According to r2SCAN+rVV10, the reaction Al* + 3 F* + HI(g) → Al vacancy + AlF2I(g) + HF(g) at a top Al atom (originally bonded to 3 F and 3 O) on surface-fluorinated α-Al<sub>2</sub>O<sub>3</sub>(0001), 10.2 F nm⁻² (for a reconstructed variant of the surface, lateral cell area 1.37 nm²) (remark: this method missed its lab check on which materials etch; the starting site has a lower form; the surface has many rebuilt forms, and lower ones may exist) has an overall reaction energy per removed atom of 5.05 eV.
At the r²SCAN level, an O atom (bonded to 2 Ga and 1 Zn; 3.52 Å from the defect) at interstitial H (charge +1; as a hydroxyl; nearest metals Ga at 2.4 Å, Ga at 2.5 Å, Ga at 2.5 Å, Ga at 2.6 Å and Zn at 2.8 Å) in reduced-density amorphous InGaZnO<sub>4</sub> (ρ = 5.24 g cm⁻³) (remark: not checked against measurements; a learned potential made the glass; without the cell's charged background, about 0.2 eV higher per unit of positive charge; with the core hole its sign may differ) shows a ΔE<sub>B</sub>(O 1s, initial state) with respect to the pristine-film O average of 0.32 eV and an initial-state ΔBE(O 1s) vs. the same atom without the defect of 0.20 eV.
At the scalar-relativistic r2SCAN level, an isolated pair of neutral Se and Rh atoms (lowest electronic state found, spin-unrestricted) shows a number of spin-up minus spin-down electrons with the atoms 0.35 Å apart of 1, a number of spin-up minus spin-down electrons with the atoms 0.4 Å apart of 1, a number of spin-up minus spin-down electrons with the atoms 0.45 Å apart of 1, a number of spin-up minus spin-down electrons with the atoms 0.5 Å apart of 1, a number of spin-up minus spin-down electrons with the atoms 0.6 Å apart of 1 and a number of spin-up minus spin-down electrons with the atoms 0.7 Å apart of 1.
At the B2GP-PLYP-D3(BJ)//ωB97X-D3(BJ) level, the gas-phase dissociative ionization e⁻ + GeMe3(NSi2H6) → GeMe3 + NSi2H6⁺ (rearranged) + 2 e⁻ (remark: not checked against measurements) shows a 0 K thermochemical threshold energy of 9.99 eV.
At the r2SCAN+rVV10 level, one W atom on free-standing monolayer GaSe with one Se vacancy in the upper face (where it lands from above) (remark: this method missed its lab check) shows a z coordinate relative to the sheet's mid-plane of 2.57 Å.
According to rev-vdW-DF2//r2SCAN+rVV10, the reaction PH3(g) → PH2* + H* (dissociative adsorption) at the two atoms of one dimer (bare Si and bare Si) on clean Ge(001)-(2×1) with a top layer of Si (2.56 nm² surface cell) (remark: r2SCAN+rVV10 missed its lab check on barriers) has a surface reaction barrier from the adsorbed reactant, E<sub>act</sub> of 0.64 eV, a relative energy of the transition state (zero = separated reactants) of -0.42 eV and an E<sub>a</sub>,rev of 1.66 eV.
According to RPBE on r2SCAN geometries, the Al vacancy at the superlattice intrinsic stacking fault on (111) in Al3Sc [Pm-3m] (with a shift of 1/3[-1-12]) (remark: not checked against measurements; the reference site may not be converged) has an E<sub>seg</sub> at the site nearest the fault plane, negative for binding of -0.206 eV.
At the ωB97M-V//ωB97X-D3(BJ) level, the gas-phase dissociation Ta(NtBu)(NH2)3⁺ → Ta(NtBu)(NH2)2⁺ + NH2 (remark: not checked against measurements) shows a 0 K dissociation energy of 3.09 eV.
At the a collision-limit estimate on r2SCAN-D4//PBE0-D3(BJ) level, the gas-phase reaction PMe2I → PMe2 + I (remark: not checked against measurements) shows a log10 of an upper bound on the high-pressure rate constant in s⁻¹ at 200 °C of -7.6, a log10 of an upper bound on the high-pressure rate constant in s⁻¹ at 300 °C of -3.4 and a log10 of an upper bound on the high-pressure rate constant in s⁻¹ at 400 °C of -0.5.
At the rev-vdW-DF2 level, the band of the Si-O stretch of O bonded to Hf and Si (mixed with the motion of the slab's own bonds; Hf-O stretch of O bonded to Hf and Si; one mode per cell) at the reacting site after the step O-H* + HfCl4 → O-HfCl3* + HCl on amorphous SiO2 with 4.1 OH per nm² (1.5 nm² cell) (remark: such values missed their lab check in r2SCAN+rVV10; one small patch, and a learned potential made the glass; the product may have lower forms) shows a band position (harmonic approximation) of 1051 cm^-1.
At the ωB97X-D3(BJ) level, gaseous MoCl5(NHMe)⁺ (doublet, cation of: pentachloro(methylamido)molybdenum) (remark: the ion is at best metastable) shows a most positive spin population of an individual chlorine atom from Hirshfeld analysis of 0.04 and a Hirshfeld spin population on the methylamido ligand of 0.94.
According to HISS + one-dimensional multiphonon theory with HSE06 coupling, a N interstitial defect in 4H-SiC (total magnetic moment 0 μB for q = +1 and 1 μB for q = 0) (remark: depends on where the coupling is taken; such values missed their lab check badly, and real capture can be far faster) has a hole trapping cross-section at 300 K, direct multiphonon mechanism, trap charge 0 before capture of 8.4e-17 cm².
At the r2SCAN+rVV10 level, one Ti atom on free-standing monolayer 1H-MoTe2 with two Te vacancies, one in each face and as close as they can be (remark: not checked against measurements; assumes that the spin changes freely; leaving the opening costs more) shows an activation energy for penetration of the sheet from the site where it lands of 0.94 eV.
At the GGA-PBEsol level, the Σ39 (752)[-111] symmetric tilt grain boundary in fcc Cu (remark: not checked against measurements) shows an interfacial work of separation of 2.93 J/m².
According to r²SCAN, the Mg–Si complex (Mg<sub>Hf</sub>–Si<sub>Hf</sub>) in monoclinic HfO<sub>2</sub> [#14] (C1 geometry, q = -2) has a mean Si–O distance (defect Si to 4 O neighbours) of 1.667 Å and a net spin magnetic moment of 0 Bohr magnetons.
At the r2SCAN ΔSCF on r2SCAN+rVV10 geometries level, an O atom (in C2H3O2; bonded to C, and to In of the surface; one of 2 alike) of reacted acetic acid (split into C2H3O2 (on In) and H (on O)) on bare bixbyite In2O3(111) (coverage 0.56 per nm²) (remark: not checked against measurements; other products may be lower) shows an O 1s binding energy shift relative to O bonded to C in gas-phase AcOH of -1.13 eV, an initial-state part of BE(O 1s) − BE(1s of C-bonded O in AcOH gas) of 0.90 eV and a final-state term of ΔBE(O 1s) vs. gas-phase AcOH (reference O bonded to C) of -2.03 eV.
At the transition-state theory on optB88-vdW//r2SCAN+rVV10 level, the reaction Mo(NMe2)4 → C8H23MoN4* + H* (by C-H scission; Mo(NMe2)4 = tetrakis(dimethylamido)molybdenum) at a full inhibitor layer of bis(dimethylamino)dimethylsilane (bound by SiMe2(NMe2)2 → SiC6H17N2* + ½ H2; 2.0 per nm²) on clean Mo(110) surface (1.54 nm² periodic slab, gas held at 10 Pa) (remark: not checked against measurements; a product has no bond to the surface, and might desorb; assumes that the H is carried off; its electronic state is in doubt; the inhibitors move aside, over an unknown barrier; with estimated vibrations) shows a common logarithm of the net per-site reaction rate in s⁻¹ at 150 °C, competition from other reactions ignored of -15.4, a common logarithm of the net per-site reaction rate in s⁻¹ at 250 °C, competition from other reactions ignored of -13.4 and a common logarithm of the net per-site reaction rate in s⁻¹ at 350 °C, competition from other reactions ignored of -12.1.
At the r²SCAN level, the CsCl-type RuAl(110) / 7 atomic planes of Ti-terminated rock-salt TiN(111) / CsCl-type RuAl(110) junction (listed from the bottom up, matched at 6:10:6 surface cells, strained by up to 1.6%, each crystal's close-packed rows turned from the last one's by 19° then 19°) (remark: an idealized interface) shows an interlayer distance between the lower RuAl and TiN of 2.31 Å, a minimum Al-N distance at the interface between the lower RuAl and the TiN of 3.62 Å, a minimum Al-Ti distance at the interface between the lower RuAl and the TiN of 2.63 Å, a minimum Ru-N distance at the interface between the lower RuAl and the TiN of 3.41 Å and a minimum Ru-Ti distance at the interface between the lower RuAl and the TiN of 2.33 Å.
According to r2SCAN+rVV10//rev-vdW-DF2, CH<sub>3</sub>C(C)C(CC)CHCHCC(ads) on Ru(0001) (remark: the same calculation in rev-vdW-DF2 missed its lab check) has a formation energy referenced to gas-phase CH<sub>4</sub> and H<sub>2</sub> of 11.52 eV.
According to RPBE//rev-vdW-DF2, the reaction Ir(EtCp)(chd)* + O* → Ir(chd)* + cyclo[C(CH2CH3)(O)CHCHCHCH]* on Ir(111) (chd: 1,3-cyclohexadiene) (remark: this method puts whole depositions too far uphill) has a reaction energy with each species adsorbed separately of -2.02 eV.
According to r2SCAN ΔSCF, an In atom (neighbours O at 2.15, 2.20, 2.21, 2.22, 2.36 and 2.39 Å; nearest metal In at 3.23 Å) in In-Zn-O in the amorphous phase (In:Zn at. ratio 1:1) (non-defective cell, melt-quench realization 1) (remark: not checked against measurements; a learned potential made the glass) has an In 3d core-level binding energy shift relative to the In average in the defect-free film of 0.42 eV.
According to r2SCAN on r2SCAN+rVV10 geometries, a Hf atom (in C6H16HfN2; bonded to 2 N, and to 3 N of the surface) of the adsorbed product of the step N-H* + N-Hf(NEtMe)3* → (N)2Hf(NEtMe)2* + HNEtMe (earlier: Hf(NEtMe)4 binds at N-H and loses NEtMe as HNEtMe) on (0001) surface of β-Si<sub>3</sub>N<sub>4</sub> with NH<sub>2</sub> and NH coverages of 6.0 and 6.0 nm⁻² (coverage 0.67 × 10¹⁴ cm⁻²) (remark: the product may have lower forms) has a Bader charge on Hf in the ground state of 2.36 e, a final-state partial charge on Hf from Bader analysis, including the charge of the core hole of 2.36 e and a number of electrons gained by the adsorbate on core-hole formation from Bader analysis, which overestimates the charge transfer of 0.50.
According to r2SCAN+rVV10, O-deficient t-Hf<sub>0.5</sub>Zr<sub>0.5</sub>O<sub>2</sub> (P42/nmc) with 3.12% of O sites vacant and uncompensated (film constrained in plane to the (111) net of the polar phase, biaxially strained by +2%, own lowest-energy orientation, alloy modeled by one Hf<sub>16</sub>Zr<sub>16</sub>O<sub>62</sub> SQS) (remark: the tetragonal cell is distorted, and is tetragonal only on average) has an effective coordination number of hafnium of 6.3, an average bond length of Hf of 2.122 Å, an effective coordination number of zirconium of 6.3, an average bond length of Zr of 2.154 Å, an effective coordination number of oxygen of 3.3 and an average bond length of O of 2.139 Å.
According to CCSD(T)//PBE0-D3(BJ), the gas-phase reaction TiBr4 + H2O → TiBr3(OH) + HBr (remark: not checked against measurements; the barrier from the reactants' complex may be much higher) has an apparent enthalpy barrier of the single step at 298 K, relative to infinitely separated reactants of 49.1 kJ/mol.
According to r2SCAN+rVV10, the reaction Mo(MeCp)(CO)2(NO) → Mo(MeCp)(CO)2* + NO* (Mo(MeCp)(CO)2(NO) = dicarbonyl(methylcyclopentadienyl)(nitrosyl)molybdenum) on bare Co(0001) (0.84 nm² cell) (remark: this method missed its lab check on barriers; a higher saddle may lie on the way; other bonds change too) has an E<sub>TS</sub> − E<sub>IS</sub>, with the adsorbed state as initial state (IS) of 0.59 eV and a ΔE<sub>TS</sub> (vs. separated reactants) of -2.66 eV.
According to r2SCAN+rVV10, a gain peak (mostly the Si-H stretch of SiH bonded to three Si; the lower in wavenumber of 2 such) in the infrared difference spectrum (after less before, reacting groups only, field normal to the surface, 20 cm-1 line width) of the step Si-H* + SiMe3(NMe2) → Si-SiMe3* + HNMe2 on Si(110) with each topmost Si atom capped by a single H (cell area 1.3 nm²) (remark: not checked against measurements; this method's intensities are noisy on Si and Ge, and weak ones by twofold or more; the product may have lower forms) has an IR intensity gained per cell (single-line equivalent at equal height) of 6.1 km/mol.
According to r2SCAN + Landauer transport, W substituting for Ni at the Σ3 (112)[1-10] symmetric tilt grain boundary in CsCl-type NiAl (1.24 solutes per nm² of boundary) (remark: this method missed its lab check on pure metals' clean boundaries; may not be converged) has a ΔRA relative to the clean boundary of 0.328 fΩ m², an areal resistance of 0.619 fΩ m², an average reflection probability R of 39.3 % and a Landauer conductance per unit area of 0.6350 ×10¹⁵ S/m².
At the RPBE//rev-vdW-DF2 level, adsorbed AlCl2I on Al/Ir-terminated IrAl(110) (remark: the same calculation in rev-vdW-DF2 missed its lab check on binding energies) shows a ΔG<sub>ads</sub> (harmonic approximation, 200 °C, 10 Pa) of -0.24 eV, a ΔG<sub>ads</sub> (harmonic approximation, 300 °C, 10 Pa) of 0.02 eV and a ΔG<sub>ads</sub> (harmonic approximation, 400 °C, 10 Pa) of 0.28 eV.
At the r2SCAN + a Boltzmann size-effect model level, Pt<sub>8</sub>Ti [#139] (single-crystalline, (001) top surface, I ∥ [100], specularity parameter p = 0 at all surfaces) (remark: not checked against measurements; its bulk resistivity comes from a calculation that missed its lab check) shows a resistivity at 295 K for a film thickness of 5 nm of 21.4 micro-ohm cm, a resistivity at 295 K for a film thickness of 10 nm of 17.3 micro-ohm cm and a resistivity at 295 K for a film thickness of 20 nm of 15.0 micro-ohm cm.
At the r2SCAN ΔSCF on r2SCAN+rVV10 geometries level, an O atom (in C2H4O; bonded to C, and to Si of the surface) of reacted MeCHO (turned into C2H6NO (with NH2 from the slab, on Si)) on amorphous Si2N2O with 1.7 NH2, 3.4 OH and 3.4 NH per nm² (coverage 0.85 × 10¹⁴ cm⁻²) (remark: not checked against measurements; one small patch, and a learned potential made the glass; the surface is metastable, as it has a lower form; other products may be lower) shows a core-level O 1s binding-energy shift (relative to O bonded to C in gaseous MeCHO) of -1.25 eV, an initial-state part of the O 1s shift (relative to O bonded to C in gaseous MeCHO) of 0.36 eV and a final-state (screening) part of the O 1s shift (relative to O bonded to C in gaseous MeCHO) of -1.61 eV.
According to transition-state theory on r2SCAN+rVV10, the reaction CH3* + H* → CH4(g) (recombinative desorption) at two bonded surface atoms (Ga-CH3 and N-H) on otherwise clean GaN(10-10), strained by +3.0% in its plane (1.40 nm² cell) (remark: this method missed its lab check on barriers) has a decadic logarithm of the kinetic constant for passing over the barrier, k in s⁻¹, at 700 °C of 1.8, a decadic logarithm of the kinetic constant for passing over the barrier, k in s⁻¹, at 900 °C of 3.8 and a decadic logarithm of the kinetic constant for passing over the barrier, k in s⁻¹, at 1100 °C of 5.2.
At the HISS level, interstitial O<sub>2</sub> in a-InGaZnO with In:Ga:Zn = 1:4:1 (adjacent to a void, where the charge 0 state is a triplet O<sub>2</sub> molecule with no metal bound to either O, Fermi energy at the conduction band edge, relative to gaseous O<sub>2</sub>) (remark: a learned potential made the glass; not checked against measurements, and a related check on crystals missed; without dispersion; one site in one model) shows a defect formation energy, q = 0 of 0.78 eV, a defect formation energy, q = -1 of -0.68 eV and a defect formation energy, q = -2 of -1.66 eV.